{"formula": "OH-terminated amorphous SiO2 (4.1 OH nm⁻²)", "case": "reaction RuCpEt(CO)2 → Ru(C5H5)Et(CO)* + CO (RuCpEt(CO)2 = dicarbonyl(cyclopentadienyl)(ethyl)ruthenium) at a full inhibitor layer of (dimethylamino)trimethylsilane (bound by SiMe3(NMe2) + H* → SiC3H9* + C2H7N; 2.8 per nm²), 1.45 nm² cell, gas at 10 Pa", "xc": "transition-state theory on r2SCAN+rVV10", "remark": "not checked against measurements; from a constrained structure, not a true saddle; one patch of a glass that a learned potential made; the slab has a lower form; with estimated vibrations", "log10 A (s⁻¹), reaction from the adsorbed state, 250 °C": 13.1, "common logarithm of the forward reaction rate coefficient (per second, from the adsorbed state) at 250 °C": -31.8}
{"formula": "clean W(110)", "case": "reaction Mo(PhEt)2 → C16H19Mo* + H* (by C-H scission; Mo(PhEt)2 = bis(ethylbenzene)molybdenum) at a full inhibitor layer of butanethiol (bound by BuSH → C4H9* + S* + ½ H2; 2.7 per nm²), less one molecule per cell,, 1.48 nm² cell, gas at 10 Pa", "xc": "transition-state theory on r2SCAN+rVV10", "remark": "not checked against measurements; with estimated vibrations", "log10 A (s⁻¹), reaction from the adsorbed state, 250 °C": 11.6, "common logarithm of the forward reaction rate coefficient (per second, from the adsorbed state) at 250 °C": 11.7, "log10 of the reverse rate constant in s⁻¹ at 250 °C": 3.6}
{"formula": "clean Mo(110)", "case": "reaction MoOCl4 → MoCl4* + O* at a full inhibitor layer of butylphosphonic acid (bound by BuPO3H2 → PC4H10O3* + ½ H2; 5.9 per nm²), 1.54 nm² cell, gas at 10 Pa", "xc": "transition-state theory on r2SCAN+rVV10", "remark": "not checked against measurements; each molecule is taken to wait as the bound ion; from a constrained structure, not a true saddle; its electronic state is in doubt; other bonds change too; the adsorbed precursor is ionized, so this holds only at about one per cell; the inhibitors move aside, over an unknown barrier; the top may be a constrained point on the way into the layer; with estimated vibrations", "log10 A (s⁻¹), reaction from the adsorbed state, 400 °C": 12.2, "common logarithm of the forward reaction rate coefficient (per second, from the adsorbed state) at 400 °C": -49.7}
{"formula": "clean Ru(0001)", "case": "reaction Hf(NMe2)4 → Hf(NMe2)3* + NMe2* (Hf(NMe2)4 = tetrakis(dimethylamido)hafnium) at a full inhibitor layer of acetylacetone (enol) (bound by Hacac → C5H7O2* + ½ H2; 2.5 per nm²), 1.57 nm² cell, gas at 10 Pa", "xc": "transition-state theory on r2SCAN+rVV10", "remark": "not checked against measurements; from a constrained structure, not a true saddle; the inhibitors move aside, over an unknown barrier; with estimated vibrations", "log10 A (s⁻¹), reaction from the adsorbed state, 250 °C": 8.6, "common logarithm of the forward reaction rate coefficient (per second, from the adsorbed state) at 250 °C": -5.3}
{"formula": "amorphous Al2O3 with 7.2 OH per nm²", "case": "reaction Ru(tmm)(CO)3 → Ru(tmm)(CO)2* + CO (Ru(tmm)(CO)3 = tricarbonyl(trimethylenemethane)ruthenium) at a full inhibitor layer of bis(dimethylamino)dimethylsilane (bound by SiMe2(NMe2)2 + H* → SiC4H12N* + C2H7N; 1.8 per nm²), 1.11 nm² cell, gas at 10 Pa", "xc": "transition-state theory on r2SCAN+rVV10", "remark": "not checked against measurements; from a constrained structure, not a true saddle; one patch of a glass that a learned potential made; the slab has a lower form; with estimated vibrations", "log10 A (s⁻¹), reaction from the adsorbed state, 250 °C": 13.4, "common logarithm of the forward reaction rate coefficient (per second, from the adsorbed state) at 250 °C": -10.1}
{"formula": "a-Si3N4 with 4.3 NH2/nm² and 4.3 NH/nm²", "case": "reaction [C11H19O2]* + MoO2Cl2 → Cl* + [C11H19O2]MoO2Cl at a full inhibitor layer of 2,2,6,6-tetramethyl-3,5-heptanedione (enol) (bound by Hthd + NH2* → C11H19O2* + NH3; 1.7 per nm²), less one molecule per cell,, 1.16 nm² cell, gas at 10 Pa", "xc": "transition-state theory on r2SCAN+rVV10", "remark": "not checked against measurements; its edge-sharing tetrahedra may be unusually reactive; one patch of a glass that a learned potential made; the reference layer relaxed to a lower form; the slab has a lower form; with estimated vibrations", "log10 A (s⁻¹), reaction from the adsorbed state, 400 °C": 13.2, "common logarithm of the forward reaction rate coefficient (per second, from the adsorbed state) at 400 °C": -8.6}
{"formula": "TiN(100) (clean surface)", "case": "reaction Ru(chd)(CO)3 → C9H7O3Ru* + H* (by C-H scission, on the surface's metal atoms; Ru(chd)(CO)3 = tricarbonyl(1,3-cyclohexadiene)ruthenium) at a full inhibitor layer of acetic acid (bound by AcOH → C2H3O2* + ½ H2; 5.6 per nm²), 1.78 nm² cell, gas at 10 Pa", "xc": "transition-state theory on r2SCAN+rVV10", "remark": "not checked against measurements; from a constrained structure, not a true saddle; its electronic state is in doubt; with estimated vibrations", "log10 A (s⁻¹), reaction from the adsorbed state, 250 °C": 12.3, "common logarithm of the forward reaction rate coefficient (per second, from the adsorbed state) at 250 °C": -23.7}